{"compound": "clean Si(100)-p(2×2) (buckled dimers) + 10.2 Cl/nm²", "system": "one impact of a neutral 15 eV Ar atom, θ = 0°, impact point 0.1 Å from the topmost atom, Cl, trajectory 0.10 Å from Cl sitting 1.0 Å above the top and 1.68 Å from top-level Si, T = 0 K, at the instant of maximum force on the projectile", "method": "r2SCAN+rVV10 on r2SCAN geometries", "remark": "not checked against measurements; one trajectory, not a mean", "potential energy (relative to the slab at rest and the projectile far away) [eV]": 7.32}